| Crystal | Case | Method | Remark | Result |
|---|---|---|---|---|
| surface-hydroxylated bixbyite-structured In2O3(111) bearing 3.4 bridge-bonded OH per nm² | surface In atom (bonded to 5 O; 1.3 Å below the adsorbate-free surface's top heavy atom) beside the adsorbed product of the step O-H* + ZrCp(NMe2)3 → O-Zr(C5H5)(NMe2)2* + HNMe2, surface coverage 0.56 nm⁻² | r²SCAN on r²SCAN+rVV10 geometries | the product may have lower forms | net Bader charge of the indium atom in the ground state 1.88 e; final-state Bader charge of In, including the core-hole charge 2.27 e |
| InP | O_P-N_P, defect charge of -1 | r2SCAN meta-GGA | - | Q_In (Bader, single atom at r = 1.0 Å from the defect centre) 0.63 e; Q_In (Bader, single atom at r = 2.8 Å from the defect centre) 0.98 e; Q_In (Bader, single atom at r = 2.9 Å from the defect centre) 0.98 e; q_Bader(In) averaged over 2 atoms 3.2 Å from the defect center 0.96 e; q_Bader(P) averaged over 2 atoms 3.5 Å from the defect center -0.83 e; Bader charge on a single In atom at 4.2 Å from the defect centre, the lower of 2 distinct values there 0.81 e |